Calculated properties

crystal	symmetry	system	theory	theoretical smallest direct gap [eV]
InGa2Al2Sb5	R3m	(11-20) surface, 8.9 Å film	HSEsol	1.530